Formula  System  Theory  Remark  Quadrupolar coupling constant of ⁹¹Zr [MHz]
m-ZrO₂  germanium on the zirconium site next to a vacancy on the oxygen sublattice, charge -1, spin 1/2, on the O site with 3 Zr at a mean 2.09 Å, about C1 symmetry, nucleus: Zr with 6 O at 2.04 to 2.28 Å, 2.89 Å from the atom with the most spin  r²SCAN on HSE06 geometries  the sign means little, as η is near 1  40.2